DFT-r2SCAN gives SrAg2RhF8 [P2/m] a density of states within about 0.4 eV of the Fermi energy of 0.408 states/eV per atom, a spin polarization near E_F of -50.29 % and a largest on-site spin moment of 0.280 μ_B. DFT-r2SCAN gives the (001) facet of YWN3 [C2/c, monoclinic] (thickness t = 11.6 Å) an ionization energy of 5.75 eV. r²SCAN+D3(BJ)-ATM gives MgZrRh [P4/nmm, tetragonal] a density of states within about 0.2 eV of the Fermi energy of 0.508 states/eV per atom. DFT-PBEsol predicts that the (001) facet of Hf5TaRu6 [Immm, orthorhombic] (thickness t = 20.3 Å) has a work function of 4.32 eV. r²SCAN+D3(BJ) predicts that the (10-10) facet of MgY3N [R-3c, rhombohedral] (thickness t = 3.9 Å) has a density of states within about 0.2 eV of the Fermi energy of 0.983 states/eV per atom. DFT-r2SCAN gives ScSn3 [P6_3/mmc, hexagonal] a volumetric mass density of 6.765 g/cm^3, a nearest-neighbor distance averaged over all atoms of 3.123 angstrom, an a-axis lattice constant of 6.294 angstrom, a unit cell dimension c of 5.739 angstrom and an average distance between Sn and its 12 nearest neighbours of 3.273 angstrom. BLYP predicts that Fe_V in Sr3HfV2O9 [P-3m1, trigonal] (on 1 of 4 sublattice sites) (remark: doubtful: it includes the strain energy of another functional's geometry) has a substitutional energy of 3.48 eV. DFT-HSE06 predicts that the (11-20) surface of MgCd2HgTe4 [R3m] (9.2 Å film) has a calculated direct gap E_g,dir of 2.061 eV. HSE12s+SOC gives LaPtPdIn [R3m, rhombohedral] a calculated bandgap energy of 0.00 eV. r²SCAN+D3(BJ) gives Cd_Bi (site 2 of 3) in nevskite (BiSe) (on 1 of 18 sublattice sites) an a-axis lattice constant of 4.174 angstrom, a unit cell dimension c of 23.45 angstrom, a mean dopant-site bond length (CN = 6) of 2.881 angstrom and a change in cell volume per atom of -1.599 %. r²SCAN+SOC gives the (100) surface of La3Cu2Zn7 [C2/m] (8.8 Å film) (remark: doubtful: it includes the strain energy of another functional's geometry) a specific surface energy of 0.98 J m⁻². DFT-HSE06 gives the (11-20) facet of CsSnBi [P6_3mc, hexagonal] (thickness t = 9.2 Å) a conduction band minimum below the vacuum level of 2.74 eV. DFT-PBEsol predicts that Te substituting for W in hexagonal WSi2 [P6222] (1 in 9) has a calculated HOMO-LUMO gap of 0.000 eV. DFT (LDA) predicts that Zr3Pt2PdAlIn2 [Amm2, orthorhombic] (remark: doubtful: it includes the strain energy of another functional's geometry) has an E_form of -0.87 eV per atom. mBEEF predicts that Si_P (site 2 of 2) in LiTiP2O7 [P2_1, monoclinic] (on 1 of 8 sublattice sites) has a net μ_spin per cell of 3 μ_B and a largest on-site spin moment of 0.876 μ_B. GAM predicts that the (10-10) surface of YbZnPb [P63mc] (12.2 Å film) (remark: doubtful) has a density of states within about 0.2 eV of the Fermi energy of 0.518 states/eV per atom.